r2SCAN run on RbCdInCl6 [P312], (11-20) surface, 10.0 Å film finished: average nearest-neighbor distance = 2.553 angstrom, z_max − z_min of the slab's atomic positions = 9.566 angstrom, shortest interatomic distance d_min = 2.360 angstrom